low-density a-InGaZnO4 (ρ = 5.24 g/cm³), O atom (bonded to 1 In, 1 Ga and 1 Zn at 1.84 to 2.11 Å), no defects, quench #1 by HSE06 on r2SCAN geometries (remark: such values missed their lab check; a learned potential made the glass) → ¹⁷O C_Q 5.00 MHz